Simulation summary

We ran r²SCAN+rVV10 on SnTe(100) on a SiC(100) [F-43m] substrate, coincidence cell 2 and found that its work per unit area to separate the interface into two free surfaces is 3.15 J m⁻², its minimum interfacial distance is 2.18 angstrom and its interface dipole potential step ΔV is -0.523 eV. We ran r²SCAN+rVV10 on TiPtGe(100) on a SrS(100) substrate and found that its work per unit area to separate the interface into two free surfaces is 1.44 J m⁻², its minimum interfacial distance is 2.72 angstrom and its interface dipole potential step ΔV is 2.49 eV. When BiI₃(01-12) on an InP(111)A substrate, coincidence cell 2 is calculated with r²SCAN+rVV10, the work per unit area to separate the interface into two free surfaces is 0.634 J m⁻², the minimum interfacial distance is 2.49 angstrom and the interface dipole potential step ΔV is 0.104 eV. We ran r²SCAN+rVV10 on I-42d CuGaS2(110) on P-4m2 HgCdTe2(112) [zincblende (110)] and found that its work per unit area to separate the interface into two free surfaces is 0.275 J m⁻², its minimum interfacial distance is 2.47 angstrom and its interface dipole potential step ΔV is 0.477 eV.